1. CdGeN2 [I-42d]: DFT-r2SCAN 11 component of the elastic stiffness tensor in Voigt notation 249 GPa, 12 component of the elastic stiffness tensor in Voigt notation 122 GPa, 13 component of the elastic stiffness tensor in Voigt notation 138 GPa, 33 component of the elastic stiffness tensor in Voigt notation 187 GPa, 44 component of the elastic stiffness tensor in Voigt notation 110 GPa, 66 component of the elastic stiffness tensor in Voigt notation 95.3 GPa
2. Zr2ZnB2 [Cmmm]: DFT-r2SCAN real part of the dielectric constant at a wavelength of 633 nm 9.1, absorptive part ε2 of the complex permittivity for 633 nm light 17
3. Rb2K2PuO6 [C2/m]: DFT-r2SCAN theoretical smallest direct gap 0.81 eV, theoretical Eg^SOC 0.47 eV
4. NiSe2O5 [C2/c, monoclinic]: r2SCAN+U+rVV10 θCW -11 K
5. CoLiCs2O4 [Fddd, orthorhombic]: DFT-HSE06 theoretical energy gap 2.42 eV
6. GaYPo2 [R-3m, rhombohedral]: r2SCAN+rVV10 formation energy relative to the convex hull 94 meV per atom, cohesive energy 3.88 eV/atom, mass density 7.31 g/cm³, ΔHf (incl. SOC) -0.710 eV/atom
7. PtCuSr2O6 [R-3, rhombohedral]: DFT-r2SCAN mean atomic volume 12.1 Å^3/atom
8. C16H36Ag2N4O5 [C2, monoclinic]: r2SCAN+rVV10 2p-projected electron count per N site in the occupied bands 4.1, centroid of the occupied N 2p PDOS (E_VBM = 0) -5.56 eV, 1s-projected electron count per H site in the occupied bands 0.6, centroid of the occupied H 1s PDOS (E_VBM = 0) -5.80 eV